Task: estimate the MACE-MPA-0 (machine-learned potential) result for Ga4AlP4Sb (Imm2).
Answer: elastic Debye temperature θD 363.9 K

Q: What does r2SCAN meta-GGA give for Nb2MoSi6 (C222)?
A: The elastic Debye temperature θD is 701.3 K.

Q: What does DFT (PBEsol) give for Cd6 S5 Te1 (Cm, no. 8)?
A: The elastic Debye temperature θD is 204.6 K.

Q: What does DFT (PBEsol) give for As2 Ba3 H3 Sb1 Zn3 (R3, no. 146)?
A: The elastic Debye temperature θD is 295.8 K.

Q: What does WC give for As1 Br1 Sr2 (R3̄m, no. 166)?
A: The elastic Debye temperature θD is 224.8 K.

Task: estimate the DFT (PBEsol) result for AuPbAsO4 (P-1).
Answer: elastic Debye temperature θD 188.2 K

Q: What does DFT (PBEsol) give for In4 O8 Sn1 (C2/m, no. 12)?
A: The elastic Debye temperature θD is 307.8 K.

Q: What does DFT (PBEsol) give for Na4SrP2 (R-3m)?
A: The elastic Debye temperature θD is 318.8 K.

Task: estimate the HSE06 hybrid DFT result for Ti2HfN3 (Immm).
Answer: elastic Debye temperature θD 699.2 K

Q: What does optB88-vdW give for ordered Hf₀.₅Ti₀.₅Al (P4/mmm, no. 123)?
A: The elastic Debye temperature θD is 392.8 K.

Q: What does DFT (PBEsol) give for Mo2 P4 Ta1 Ti1 (Amm2, no. 38)?
A: The elastic Debye temperature θD is 555.9 K.

Q: What does DFT (PBEsol) give for InB3P3Sb (P3m1)?
A: The elastic Debye temperature θD is 475.0 K.